First-principles data

SrSnP in P4/nmm, Sb substituting for Sn, 25% Sb
functional: LAK
remark: doubtful
density of states within about 0.4 eV of the Fermi level: 0.233 states/eV per atom

HfTiS4 in Cmmm, (010) surface, 4.2 Å film
functional: DFT-PBEsol
work function: 5.92 eV

Sn2GeN4 in P21/m
functional: mBJ
remark: doubtful
hole mass (harmonic mean over directions): 3.810 m_e

indium bismuthide in P4/nmm, (001)-oriented surface, slab thickness = 14.7 Å
functional: DFT-PBEsol
surface energy: 0.30 J/m2

InTi2N in P63/mmc, carbon-for-nitrogen substitution, 25% C-doped
functional: DFT (LDA)
density of states within about 0.4 eV of the Fermi level: 0.498 states/eV per atom

HfMoCN in P3m1, titanium-for-hafnium substitution, 1 in every 9 substituted
functional: DFT-PBE
density of states within about 0.4 eV of the Fermi level: 0.386 states/eV per atom

TiNbC2 in R-3m, (11-20)-oriented surface, slab thickness = 7.7 Å
functional: DFT (r2SCAN)
work function: 3.80 eV

Cd2Zn3S3Se2 in R3m
functional: DFT-PBEsol
mean electron effective mass: 0.12 m_e